Relaxed structures from a DFT study of Au on Ga's site at the Ga core of the 30° Shockley partial in GaAs (F-43m)

They can include metastable forms and reference structures, such as a clean host or a free molecule. Learned potentials proposed many of the starting structures, and made any amorphous part.

The defect in the dipole's cell (As288AuGa287), relaxed in r2SCAN:
576
Lattice="21.4436 -19.6645 0.9696 20.3312 19.6645 -0.8532 0 0 16.0337" pbc="T T T"
As 12.494 9.404 -0.359
Ga 28.723 10.229 -0.287
As 17.198 6.134 -0.181
Ga 26.463 6.934 -0.193
As 19.489 9.396 -0.166
As 26.428 9.387 -0.207
Ga 14.829 10.215 -0.237
Ga 21.805 10.207 -0.158
As 14.851 12.674 -0.219
Ga 24.113 13.477 -0.156
As 21.919 2.851 -0.059
Ga 17.264 3.683 -0.112
Ga 24.225 3.668 -0.078
As 24.156 6.121 -0.141
Ga 19.518 6.943 -0.146
As 21.804 12.662 -0.131
Ga 17.182 13.489 -0.144
As 17.245 15.946 -0.067
As 24.135 15.931 -0.086
Ga 19.577 16.777 -0.036
As 12.97 -0.455 0.141
As 19.728 -0.414 0.074
Ga 15.216 0.415 0.057
Ga 22.03 0.399 0.062
Ga 12.987 -2.916 0.285
Ga 26.873 -2.869 0.261
As 29.294 -6.946 0.409
As 31.659 -3.591 0.417
Ga 10.729 -6.302 0.465
Ga 31.621 -6.069 0.5
As 10.757 -3.893 0.471
As 8.391 -7.003 0.591
Ga 6.098 -2.901 0.713
Ga 34.045 -2.811 0.795
As 6.138 -0.427 0.852
Ga 3.899 0.442 0.955
As 34.172 -0.39 1.064
As 41.224 -0.425 1.082
Ga 38.933 0.408 1.133
As 4.219 2.883 1.193
Ga 6.581 3.684 1.261
As 6.636 6.141 1.366
Ga 34.549 3.831 1.485
As 34.564 6.256 1.524
Ga 8.981 6.925 1.557
Ga 11.327 10.247 1.619
As 11.429 2.809 1.682
As 13.691 6.129 1.723
Ga 29.913 7.006 1.674
As 29.891 9.444 1.693
As 9.581 -0.62 1.759
As 32.289 3.088 1.769
Ga 13.745 3.674 1.8
As 27.629 6.134 1.803
Ga 16.019 6.946 1.808
As 16.001 9.402 1.782
As 22.963 9.388 1.843
Ga 18.326 10.214 1.835
Ga 25.272 10.201 1.805
As 25.263 12.652 1.83
As 18.437 2.858 1.917
As 25.387 2.853 1.93
Ga 20.749 3.671 1.931
Ga 27.684 3.677 1.869
As 20.683 6.124 1.867
Ga 22.995 6.935 1.861
As 18.338 12.67 1.862
Ga 20.658 13.487 1.884
Ga 23.023 16.773 1.947
Ga 25.522 0.399 2.036
As 20.707 15.942 1.961
As 16.28 -0.414 2.117
As 23.221 -0.421 2.064
Ga 11.765 0.396 2.074
Ga 18.578 0.409 2.077
As 18.738 -16.79 2.183
Ga 21.046 -15.96 2.158
As 21.107 -13.504 2.241
As 21.047 -3.681 2.196
Ga 16.41 -2.866 2.218
Ga 23.359 -2.871 2.203
As 30.073 -0.494 2.207
Ga 23.425 -12.69 2.255
Ga 16.53 -12.63 2.299
As 16.518 -10.189 2.329
As 23.445 -10.235 2.287
Ga 18.825 -9.388 2.285
Ga 25.768 -9.428 2.333
As 25.756 -6.975 2.313
As 18.796 -6.94 2.272
Ga 14.157 -6.153 2.348
Ga 21.107 -6.132 2.259
As 14.117 -3.7 2.305
As 28.042 -3.717 2.303
Au 32.216 0.656 2.313
Ga 28.079 -6.165 2.386
Ga 9.555 -3.008 2.403
Ga 30.377 -2.902 2.37
As 30.448 -10.265 2.487
Ga 11.877 -9.434 2.461
As 11.862 -6.992 2.491
As 32.788 -6.944 2.539
Ga 7.233 -6.199 2.611
Ga 35.128 -6.151 2.743
As 7.25 -3.755 2.663
Ga 7.492 0.414 2.739
As 35.179 -3.694 2.808
Ga 37.529 -2.882 2.91
As 2.83 -0.426 2.965
Ga 0.545 0.418 3.018
As 37.729 -0.422 3.098
Ga 35.427 0.4 3.058
As 7.797 2.826 3.254
As 35.639 2.87 3.421
Ga 10.171 3.585 3.608
As 10.165 6.069 3.595
Ga 33.382 7.008 3.55
Ga 31.061 3.908 3.686
As 31.041 6.313 3.701
Ga 12.494 6.928 3.702
As 12.495 9.402 3.651
Ga 28.737 10.228 3.72
As 14.931 2.854 3.849
As 17.193 6.125 3.829
Ga 26.468 6.948 3.81
As 19.491 9.394 3.841
As 26.433 9.399 3.8
Ga 14.826 10.221 3.773
As 14.843 12.684 3.791
As 21.92 2.853 3.947
As 28.838 2.869 3.868
Ga 17.257 3.672 3.901
Ga 24.222 3.669 3.926
As 24.163 6.123 3.864
Ga 19.515 6.939 3.863
Ga 21.809 10.209 3.85
As 21.817 12.666 3.876
Ga 17.175 13.493 3.866
Ga 24.13 13.485 3.852
As 24.181 15.945 3.919
As 17.227 15.95 3.944
Ga 19.556 16.776 3.975
As 19.768 -0.417 4.073
As 26.567 -0.439 4.108
Ga 15.059 0.411 4.09
Ga 22.062 0.403 4.059
Ga 28.823 0.391 4.073
As 22.185 -16.785 4.158
Ga 17.597 -15.958 4.208
Ga 24.513 -15.956 4.175
As 17.579 -3.686 4.219
As 24.525 -3.701 4.233
Ga 19.881 -2.868 4.191
As 12.734 -0.434 4.197
As 17.647 -13.498 4.285
As 24.582 -13.502 4.263
Ga 19.954 -12.681 4.255
Ga 26.914 -12.692 4.33
As 19.967 -10.224 4.287
Ga 15.353 -9.401 4.346
Ga 22.282 -9.413 4.288
As 15.329 -6.955 4.338
As 22.262 -6.959 4.274
Ga 24.581 -6.153 4.302
Ga 17.633 -6.137 4.279
Ga 12.941 -2.883 4.298
Ga 26.844 -2.884 4.268
As 13.051 -10.224 4.434
As 26.946 -10.233 4.353
As 29.288 -6.954 4.418
As 31.64 -3.636 4.431
Ga 29.28 -9.422 4.465
Ga 10.67 -6.138 4.483
Ga 31.623 -6.108 4.518
As 10.637 -3.659 4.495
As 8.383 -6.989 4.601
Ga 6.169 -2.902 4.715
Ga 33.997 -2.845 4.795
As 6.415 -0.439 4.81
Ga 4.088 0.414 4.927
Ga 32.068 0.696 4.933
As 34.245 -0.388 5.091
As 41.127 -0.422 5.1
Ga 38.83 0.419 5.148
As 4.25 2.87 5.192
Ga 6.597 3.674 5.255
Ga 34.515 3.749 5.443
As 6.647 6.134 5.364
As 34.529 6.192 5.528
As 32.199 3.024 5.63
Ga 8.987 6.924 5.56
Ga 11.33 10.244 5.631
As 11.389 2.785 5.714
As 13.68 6.112 5.737
Ga 29.893 7.032 5.731
As 29.885 9.463 5.725
Ga 13.728 3.65 5.819
Ga 27.664 3.69 5.85
As 27.615 6.145 5.816
Ga 16.012 6.936 5.816
As 15.999 9.394 5.786
Ga 18.326 10.209 5.84
Ga 25.271 10.196 5.817
As 25.258 12.645 5.845
As 18.443 2.857 5.924
As 25.372 2.854 5.942
Ga 20.754 3.67 5.94
As 20.685 6.122 5.875
Ga 22.998 6.933 5.867
As 22.962 9.385 5.851
As 18.34 12.667 5.863
Ga 20.661 13.486 5.886
Ga 23.031 16.779 5.938
As 30.15 -0.381 6.021
As 20.714 15.943 5.954
As 16.305 -0.419 6.065
As 23.17 -0.428 6.104
Ga 18.597 0.408 6.051
Ga 25.45 0.4 6.097
As 18.719 -16.787 6.201
Ga 21.034 -15.957 6.173
As 21.036 -3.69 6.212
Ga 16.412 -2.871 6.212
Ga 23.347 -2.878 6.218
As 21.102 -13.501 6.252
Ga 16.502 -12.667 6.303
Ga 23.421 -12.68 6.266
As 16.501 -10.217 6.34
As 23.448 -10.225 6.296
Ga 18.81 -9.406 6.297
Ga 25.774 -9.414 6.345
As 18.784 -6.953 6.287
As 25.77 -6.956 6.321
Ga 14.161 -6.157 6.344
Ga 21.096 -6.143 6.273
As 14.119 -3.705 6.284
As 28.061 -3.674 6.31
Ga 30.39 -2.824 6.349
Ga 11.63 0.385 6.272
Ga 11.876 -9.435 6.439
As 11.864 -6.995 6.434
Ga 28.098 -6.137 6.395
As 30.451 -10.267 6.494
As 32.789 -6.948 6.558
Ga 7.228 -6.213 6.631
Ga 9.524 -3.008 6.621
As 7.226 -3.773 6.709
Ga 35.122 -6.133 6.753
As 35.154 -3.665 6.831
Ga 37.509 -2.872 6.921
As 2.861 -0.418 6.897
Ga 7.354 0.434 6.939
Ga 0.567 0.419 6.962
As 37.631 -0.406 7.131
Ga 35.315 0.464 7.226
As 9.519 -0.614 7.251
As 7.761 2.852 7.282
As 35.582 2.909 7.452
Ga 10.151 3.602 7.63
As 10.157 6.08 7.607
Ga 33.371 6.994 7.559
Ga 31.068 3.734 7.704
As 31.066 6.187 7.686
Ga 12.492 6.93 7.712
As 12.497 9.402 7.661
Ga 28.72 10.234 7.741
As 17.201 6.131 7.835
Ga 26.457 6.937 7.829
As 19.491 9.394 7.85
As 26.426 9.389 7.815
Ga 14.829 10.22 7.774
As 14.85 12.684 7.789
As 14.954 2.852 7.857
As 28.801 2.888 7.869
Ga 17.268 3.681 7.907
Ga 24.221 3.67 7.943
As 24.152 6.121 7.879
Ga 19.521 6.941 7.871
Ga 21.808 10.205 7.859
As 21.806 12.66 7.885
Ga 17.183 13.493 7.865
Ga 24.116 13.475 7.861
As 24.137 15.93 7.929
As 17.242 15.951 7.935
Ga 28.966 0.449 8.002
As 21.916 2.85 7.962
Ga 19.574 16.781 7.972
As 19.719 -0.417 8.098
As 26.679 -0.417 8.075
Ga 15.219 0.414 8.076
Ga 22.018 0.398 8.092
As 22.194 -16.786 8.155
Ga 17.571 -15.959 8.219
Ga 24.522 -15.957 8.171
As 17.56 -3.686 8.231
As 24.536 -3.69 8.24
Ga 19.865 -2.869 8.203
As 12.973 -0.455 8.161
As 17.633 -13.501 8.296
As 24.587 -13.503 8.262
Ga 19.946 -12.684 8.264
Ga 26.922 -12.699 8.331
As 19.966 -10.227 8.296
Ga 22.282 -9.412 8.298
As 15.311 -6.958 8.349
As 22.268 -6.957 8.282
Ga 17.618 -6.139 8.29
Ga 24.589 -6.145 8.309
Ga 12.988 -2.915 8.304
Ga 26.854 -2.867 8.278
As 13.027 -10.22 8.441
As 26.95 -10.235 8.359
Ga 15.336 -9.411 8.354
As 29.291 -6.945 8.427
As 31.636 -3.596 8.431
Ga 29.283 -9.418 8.471
Ga 10.729 -6.302 8.485
Ga 31.619 -6.078 8.52
As 10.758 -3.893 8.491
As 8.39 -7 8.615
Ga 6.099 -2.901 8.729
Ga 33.996 -2.804 8.847
As 6.14 -0.427 8.864
Ga 3.902 0.442 8.963
As 41.193 -0.418 9.076
Ga 38.892 0.415 9.116
As 34.134 -0.356 9.232
As 4.222 2.883 9.208
Ga 6.583 3.685 9.277
As 6.638 6.142 9.383
Ga 34.484 3.753 9.508
As 34.525 6.194 9.544
Ga 8.983 6.927 9.574
Ga 11.329 10.25 9.637
As 11.43 2.809 9.699
As 32.188 2.995 9.708
As 13.693 6.128 9.741
Ga 29.911 6.994 9.705
As 29.892 9.435 9.716
As 9.582 -0.62 9.776
Ga 13.747 3.673 9.818
As 27.624 6.134 9.826
Ga 16.021 6.945 9.821
As 16.003 9.401 9.791
Ga 18.327 10.215 9.848
Ga 25.272 10.199 9.828
As 25.262 12.652 9.85
As 18.44 2.857 9.938
Ga 27.681 3.679 9.905
As 20.684 6.123 9.888
Ga 22.997 6.934 9.884
As 22.963 9.388 9.863
As 18.339 12.671 9.872
Ga 20.658 13.488 9.896
As 30.036 -0.414 10.033
As 25.386 2.852 9.954
Ga 20.754 3.67 9.955
As 20.707 15.944 9.968
Ga 23.023 16.774 9.958
As 16.282 -0.415 10.139
As 23.22 -0.423 10.093
Ga 11.766 0.396 10.092
Ga 18.581 0.409 10.104
Ga 25.52 0.4 10.074
As 18.721 -16.789 10.196
Ga 21.036 -15.96 10.171
As 21.043 -3.686 10.215
Ga 16.41 -2.867 10.237
Ga 23.356 -2.874 10.225
As 21.103 -13.504 10.256
Ga 16.498 -12.668 10.318
Ga 23.424 -12.687 10.271
As 16.501 -10.218 10.345
As 23.448 -10.23 10.304
Ga 18.81 -9.405 10.303
As 18.788 -6.953 10.29
As 25.765 -6.962 10.329
Ga 21.1 -6.139 10.277
As 14.117 -3.703 10.323
As 28.051 -3.686 10.32
Ga 25.773 -9.418 10.351
Ga 14.156 -6.157 10.366
Ga 28.091 -6.142 10.405
Ga 9.554 -3.008 10.421
Ga 30.372 -2.831 10.364
Ga 32.17 0.652 10.408
As 30.45 -10.262 10.504
Ga 11.877 -9.441 10.481
As 11.861 -6.998 10.509
As 32.793 -6.939 10.557
Ga 7.231 -6.197 10.633
As 7.248 -3.754 10.682
Ga 35.135 -6.15 10.755
As 35.19 -3.692 10.825
Ga 7.49 0.414 10.755
Ga 37.545 -2.888 10.923
As 2.829 -0.425 10.967
Ga 0.545 0.421 11.011
As 37.789 -0.434 11.118
Ga 35.508 0.373 11.188
As 7.797 2.826 11.271
As 35.619 2.859 11.453
Ga 10.171 3.585 11.624
As 10.165 6.069 11.611
Ga 33.383 6.991 11.575
Ga 31.095 3.843 11.739
As 31.056 6.259 11.71
Ga 12.494 6.929 11.718
As 12.495 9.402 11.667
Ga 28.739 10.221 11.742
As 17.192 6.127 11.845
Ga 26.474 6.94 11.84
As 26.435 9.394 11.822
Ga 14.829 10.213 11.782
As 14.851 12.671 11.798
As 14.93 2.854 11.866
As 28.854 2.856 11.893
Ga 17.257 3.673 11.918
As 24.167 6.121 11.888
Ga 19.514 6.941 11.881
As 19.489 9.396 11.858
Ga 21.807 10.211 11.868
As 21.813 12.669 11.892
Ga 17.18 13.486 11.88
Ga 24.127 13.488 11.869
As 24.177 15.947 11.935
As 21.931 2.852 11.972
Ga 24.236 3.666 11.958
As 17.238 15.942 11.958
Ga 19.565 16.774 11.987
As 19.78 -0.416 12.099
As 26.645 -0.426 12.119
Ga 15.058 0.411 12.109
Ga 22.08 0.402 12.094
Ga 28.933 0.378 12.075
As 22.183 -16.783 12.167
Ga 17.579 -15.961 12.224
Ga 24.512 -15.953 12.186
As 17.58 -3.688 12.237
Ga 19.882 -2.868 12.211
As 12.733 -0.435 12.215
As 17.64 -13.502 12.303
As 24.585 -13.499 12.277
Ga 19.95 -12.682 12.27
Ga 26.917 -12.687 12.345
As 19.966 -10.225 12.304
Ga 22.282 -9.411 12.305
As 22.266 -6.956 12.29
Ga 17.632 -6.14 12.296
Ga 24.587 -6.147 12.319
As 24.535 -3.694 12.251
Ga 12.94 -2.883 12.314
Ga 26.855 -2.872 12.294
As 26.951 -10.226 12.368
Ga 15.35 -9.409 12.363
As 15.328 -6.961 12.354
As 29.3 -6.937 12.433
As 31.662 -3.587 12.433
As 13.051 -10.238 12.451
Ga 29.285 -9.41 12.48
Ga 10.669 -6.139 12.5
Ga 31.631 -6.07 12.524
As 10.636 -3.66 12.512
As 8.383 -6.994 12.619
Ga 6.165 -2.9 12.732
Ga 34.052 -2.848 12.84
As 6.409 -0.437 12.825
Ga 4.081 0.416 12.939
Ga 32.282 0.643 12.901
As 41.173 -0.427 13.108
As 34.422 -0.434 13.226
Ga 38.896 0.419 13.163
As 4.246 2.872 13.206
Ga 6.595 3.674 13.27
As 6.646 6.135 13.379
Ga 34.526 3.751 13.493
As 34.541 6.194 13.554
Ga 8.986 6.926 13.575
Ga 11.327 10.252 13.643
As 11.387 2.785 13.73
As 32.247 2.968 13.685
Ga 29.916 7 13.746
As 29.894 9.44 13.736
Ga 13.725 3.65 13.835
As 13.679 6.112 13.753
As 27.632 6.126 13.839
Ga 16.011 6.937 13.832
As 15.997 9.395 13.803
Ga 25.27 10.197 13.834
As 18.443 2.859 13.941
Ga 27.707 3.665 13.897
As 20.684 6.124 13.892
Ga 22.997 6.934 13.885
As 22.961 9.387 13.868
Ga 18.324 10.21 13.858
As 25.256 12.647 13.861
As 18.339 12.666 13.883
Ga 20.659 13.487 13.904
As 30.286 -0.353 14.04
As 25.403 2.85 13.971
Ga 20.754 3.672 13.957
As 20.713 15.943 13.974
Ga 23.029 16.78 13.957
As 16.305 -0.419 14.081
As 23.229 -0.42 14.128
Ga 18.596 0.41 14.068
Ga 25.534 0.397 14.127
As 18.724 -16.782 14.21
Ga 21.036 -15.953 14.183
As 21.046 -3.684 14.229
Ga 16.412 -2.87 14.228
Ga 23.359 -2.872 14.237
As 21.106 -13.498 14.265
Ga 16.509 -12.662 14.326
Ga 23.424 -12.676 14.28
As 23.453 -10.221 14.311
Ga 18.815 -9.401 14.314
As 18.79 -6.949 14.304
As 25.778 -6.95 14.337
Ga 21.102 -6.137 14.289
As 14.12 -3.706 14.3
As 28.086 -3.663 14.325
Ga 11.626 0.385 14.288
As 16.507 -10.212 14.358
Ga 25.779 -9.408 14.361
As 11.864 -6.997 14.448
Ga 14.161 -6.157 14.359
Ga 28.107 -6.125 14.411
Ga 30.418 -2.793 14.37
As 30.451 -10.265 14.509
Ga 11.877 -9.437 14.453
As 32.789 -6.939 14.567
Ga 7.226 -6.211 14.646
Ga 9.522 -3.007 14.637
As 7.223 -3.771 14.725
Ga 35.136 -6.167 14.767
As 35.192 -3.719 14.845
Ga 37.534 -2.884 14.94
As 2.868 -0.418 14.918
Ga 0.578 0.421 14.988
Ga 7.347 0.435 14.956
As 37.769 -0.426 15.155
As 9.515 -0.614 15.266
Ga 35.496 0.436 15.268
As 7.758 2.853 15.298
As 35.624 2.904 15.481
Ga 10.148 3.603 15.646
As 10.155 6.08 15.623
Ga 33.38 7.01 15.576
As 31.088 6.174 15.711
Ga 12.489 6.932 15.727
Ga 31.148 3.71 15.765
As 14.951 2.853 15.872
As 28.868 2.863 15.915
As 26.779 -0.413 16.123
Ga 29.124 0.419 16.083
As 22.194 -16.784 16.17
Ga 24.521 -15.957 16.187
Ga 17.59 -15.949 16.24
As 17.563 -3.681 16.246
Ga 19.869 -2.865 16.217
As 17.651 -13.491 16.314
As 24.588 -13.502 16.278
Ga 19.958 -12.676 16.28
Ga 26.922 -12.699 16.347
As 19.974 -10.22 16.312
Ga 22.289 -9.406 16.313
As 22.275 -6.951 16.298
Ga 17.622 -6.134 16.305
Ga 24.596 -6.14 16.324
As 24.549 -3.684 16.256
As 26.951 -10.236 16.375
Ga 15.342 -9.402 16.37
As 15.314 -6.951 16.364
As 13.032 -10.207 16.456
Ga 29.284 -9.418 16.486
